Calculated properties

| Formula | Space group | Functional | Net moment [μB/atom] |
|---|---|---|---|
| trigonal In3PS2 | P3m1, No. 156 | r2SCAN+rVV10 | 0.00 |
| monoclinic potassium lead chloride | P21/c, No. 14 | r2SCAN+rVV10 | 0.00 |
| rhombohedral Li2Mg2AuCd5 | R-3m, No. 166 | r2SCAN meta-GGA | 0.00 |
| monoclinic NaBaCd4As4 | P2/m, No. 10 | r2SCAN meta-GGA | 0.00 |
| triclinic ZnBe2(BO3)2 | P-1, No. 2 | r2SCAN+rVV10 | 0.00 |
| ThNCl | P4/nmm | HSE06 hybrid DFT | 0.00 |
| hexagonal HfMo2 | P63/mmc, No. 194 | r2SCAN meta-GGA | 0.00 |
| orthorhombic BiThTe | Cmcm, No. 63 | r2SCAN+rVV10 | 0.00 |